DFT results

Co6FeMn (No. 123), +1.2% equibiaxial strain in (100) / DFT (PBEsol) / average volume per atom: 10.5 Å^3/atom
Cr2ScCuSe6 (No. 146), in the CuAlCr2Se6 lattice / DFT (PBE) / DOS within ~0.2 eV of EF: 0.417 states/eV per atom / spin polarization around the Fermi energy: 46.16 % / highest spin magnetic moment among all atomic sites: 2.596 Bohr magnetons